Calculated properties

With rev-vdW-DF2, we obtain for Ru(acac)3 adsorbed on the Ru(101̄1) surface (acac: acetylacetonate) (remark: close to its periodic image, so may depend on the cell's size) a shortest bond from adsorbate Ru to surface Ru of 2.63 Å, a shortest bond from adsorbate C to surface Ru of 2.18 Å, a shortest bond from adsorbate O to surface Ru of 2.05 Å, a shortest bond from adsorbate H to surface Ru of 1.88 Å, a longest C-C bond length within the adsorbate of 1.52 Å and a longest Ru-O bond length within the adsorbate of 2.09 Å.